Simulation summary

HfZrN2 (R-3m), temperature: 1200, phases: crystal by r2SCAN → volume of the crystal at 1200 K, by ab initio dynamics 12.23 Å³ per atom